compound	symmetry	case	theory	remark	result	observed
Zr4W	I4/m	-	PET-OMat-S (machine-learned potential)	-	elastic constant C<sub>44</sub> 19.66 GPa; Hill-averaged Poisson ratio 0.375; v<sub>L</sub> (polycrystal) 3.767 km/s; transverse wave speed c<sub>T</sub> in a polycrystalline solid 1.685 km/s; elastic-constant Debye temperature T<sub>D</sub> 203.0 K	-
ScGe2SbTe5	P3m1	+2% biaxial strain in the (0001) plane	r²SCAN+rVV10	-	out-of-plane strain normal to (0001) -1.619 %	-
W2Mn4GeSi	P4/mmm	-	DFT (LDA)	-	theoretical bandgap 0.00 eV	-
orthorhombic PbAg<sub>2</sub>SnS<sub>4</sub>	No. 23	-	DFT-r2SCAN	-	hole effective mass (harmonic mean over directions) 0.418 m0	-
cubic rubidium chloride	No. 225	lattice parameters set to KCl values	WC	-	theoretical bandgap 5.41 eV	unstrained RbCl (Fm-3m): band gap 8.3 eV
rhombohedral Mg<sub>5</sub>Be<sub>2</sub>Se<sub>3</sub>Te<sub>4</sub>	No. 160	-	PET-OMat-S+D3(BJ) (machine-learned potential)	without LO-TO splitting	highest-frequency Γ mode without LO–TO splitting 516 cm⁻¹	-
cubic Li<sub>2</sub>RhGa	No. 216	(001) biaxial strain, ε = +1.2%	DFT-PBEsol	-	theoretical bandgap 0.00 eV	-
tetragonal Tl<sub>2</sub>NbO<sub>3</sub>F	No. 107	[100] axis strained uniaxially by -0.5%	PET-OMat-S (machine-learned potential)	-	ΔE vs. the undeformed cell 0.186 meV per atom; tension-positive uniaxial stress -0.653 GPa	-
TiPd2NiGe2	P-4m2	-	SevenNet-l3i5 (machine-learned potential)	-	softest optical mode frequency at q = 0 (negative if unstable) 37.67 cm⁻¹	-
trigonal Cd<sub>3</sub>SSe<sub>2</sub>	No. 156	[0001] axis strained uniaxially by +1.2%	Stillinger-Weber (force field)	-	mean atomic volume 26.9 Å^3/atom	-
tetragonal TiTaGe	No. 129	-	PBEsol+DMFT	-	theoretical bandgap 0.00 eV	-
ScSb<sub>3</sub>Se<sub>4</sub>Te<sub>2</sub>	-	freestanding sheet, in-plane uniaxial ε = +3%, ⊥ shortest lattice translation, other dimensions kept constant	LAK	-	hole effective mass (harmonic mean over directions) 0.567 m0	-
orthorhombic MoRu<sub>3</sub>	No. 25	[010] axis strained uniaxially by +2%	DFT-PBEsol	-	mean atomic volume 13.9 Å^3/atom	-
orthorhombic ordered Hf<sub>2</sub>TiSi<sub>0.5</sub>Ge<sub>1.5</sub>	No. 38	[100] axis strained uniaxially by +1.2%	DFT-r2SCAN	-	unit cell dimension a 3.783 angstrom; lattice constant b 9.711 angstrom; cell length c 9.689 angstrom; density 9.852 g cm⁻³; average nearest-neighbor distance 2.625 angstrom; d<sub>min</sub>(Ge–first shell) 2.516 angstrom	-
MgGa2SnN4	Pmm2	-	WC	-	mean atomic volume 12.4 Å^3/atom	-
Co4PtAl3	P4mm	-	WC	-	theoretical bandgap 0.00 eV	-